Task: estimate the r²SCAN+rVV10 result for F-43m CdS(100) on Pnma Mg2SiO4(101).
Answer: interface separation energy 1.33 J/m^2, minimum distance across the interface d_min 2.12 Å and interface dipole potential 1.13 eV

Task: estimate the r²SCAN+rVV10 result for the As2Te3(100)/NaTmS2(0001) interface.
Answer: interface separation energy 0.26 J/m^2, minimum distance across the interface d_min 3.12 Å and interface dipole potential 1.21 eV

Q: What does r²SCAN+rVV10 give for the RuO2(101)/FeF2(101) interface (remark: this method failed a lab check: work of separation)?
A: The interface separation energy is 2.61 J/m^2.

Task: estimate the r²SCAN+rVV10 result for the Pt(111)/ScAl3N4(010) [wurtzite (11-20)] interface (remark: this method failed a lab check: work of separation).
Answer: interface separation energy 2.78 J/m^2

Task: estimate the r²SCAN+rVV10 result for the Pt2Si(101)/SrSiO3(11-1) interface (remark: this method failed a lab check: work of separation).
Answer: interface separation energy 0.63 J/m^2

Q: What does r²SCAN+rVV10 give for Os(0001) deposited on wurtzite-structured AlN(10−10) (remark: this method failed its lab check)?
A: The work of interfacial separation per unit area is 2.83 J/m^2, the W_ad (capped at 2γ_metal) is 2.83 J/m^2 and the contact angle (CA) is 103 °.

Q: What does r²SCAN+rVV10 give for the Cu2SnTe3(010)/CuAlS2(110) interface (remark: this method failed a lab check: work of separation)?
A: The interface separation energy is 0.35 J/m^2.

Task: estimate the r²SCAN+rVV10 result for the Bi2Se3O10(100)/BiF3(101) interface.
Answer: interface separation energy 0.60 J/m^2, minimum distance across the interface d_min 2.29 Å and interface dipole potential -0.01 eV

Q: What does r²SCAN+rVV10 give for the Rb2P3(001)/InSb(100) interface?
A: The interface separation energy is 0.55 J/m^2, the minimum distance across the interface d_min is 2.61 Å and the interface dipole potential is -3.34 eV.

Task: estimate the r²SCAN+rVV10 result for the Ta2N(10-10)/LuNbO4(010) interface (remark: this method failed a lab check: work of separation).
Answer: interface separation energy 2.61 J/m^2

Q: What does r²SCAN+rVV10 give for the Sm(0001)/CoAl(110) interface?
A: The interface separation energy is 3.18 J/m^2, the minimum distance across the interface d_min is 2.67 Å and the Φ(Sm) − Φ(CoAl) is -1.61 eV.

Q: What does r²SCAN+rVV10 give for the Rh2P(111)/ZrSe2(0001) interface (remark: this method failed a lab check: work of separation)?
A: The interface separation energy is 1.23 J/m^2.